PBEsol ΔSCF on r2SCAN+rVV10 geometries predicts that a C atom (in C2F3O2; bonded to 3 F and C) of reacted CF3COOH (split into C2F3O2 (on Si) and H (on O)) on dried a-SiO<sub>2</sub> with strained, exposed Si atoms and 1.4 free OH groups per nm² (coverage 0.69 per nm²) (remark: its lab check passed, but had no case like this; one small patch, and a learned potential made the glass; the surface is metastable, as it has a lower form; other products may be lower) has a BE(C 1s) relative to E<sub>vac</sub> of the surface prior to adsorption (single-line experimental calibration) of 298.36 eV.